First-principles data

formula & case & theory & remark & mean N–host bond length with N in the top atomic layer [Å] & average N–host bond length, third atomic layer, between dimer rows [Å] & mean nearest-neighbour N–host distance in the third atomic layer, below a dimer row [Å] & mean N–host bond length in the fourth atomic layer (between the dimer rows) [Å] & average N bond length to host neighbours, layer 4 (under a dimer row) [Å] & average N–host bond length for N in the sixth atomic layer [Å] \\
\hline
H-terminated Si(001)-(2×1) under +1.5% in-plane strain & neutral N atom on Si's site, A = 2.44 nm² per surface cell & r2SCAN+rVV10 & includes a rearrangement of the surface & 1.99 & 1.85 & 1.82 & 1.85 & 1.84 & 1.85 \\